With HSE06, we obtain for the (V_N + Sc_Al) complex in wurtzite AlN in #186 (charge state 0, total spin 1/2, point group approx. Cs) a spin population summed over all Al atoms of 0.43 electrons, a spin population summed over all N atoms of 0.21 electrons and a spin population summed over all Sc atoms of 0.36 electrons.